Computed values

With HSE06, we obtain for rhombohedral Ti$_4$Nb$_3$ (R$\bar{3}$m, rhombohedral) a lowest optical phonon at the zone centre (negative if imaginary) of -80.75 cm⁻¹.

Calculations on trigonal ordered Hf$_{0.2}$Zr$_{0.8}$Se$_2$ (P$\bar{3}$m1, trigonal) with HSE06 (remark: doubtful: it includes the strain energy of another functional's geometry) yield an energy of formation of -1.5 eV/atom.

Calculations on trigonal Ta$_3$TiN$_2$ (P3m1, trigonal) with PBEsol+DMFT yield a computed band gap of 0.0 eV.

With AK13, we obtain for rhombohedral NaMg$_4$Sb$_3$ (R$\bar{3}$m, rhombohedral) a computed band gap of 1.6 eV.